First-principles data

PX-phase PTO by HSE06 → calculated E$_{g}$ (direct) 3.61 eV, ρ$_{calc}$ 6.80 g cm⁻³, formation energy with respect to competing phases -18 meV atom⁻¹ [observed: PbTiO3 (macedonite, tetragonal, P4mm): density = 7.82 g/cm³ (natural mineral)]
PbSr$_{3}$S$_{4}$ in Pm-3m by HSE06 → formation energy from the elements -1.90 eV atom⁻¹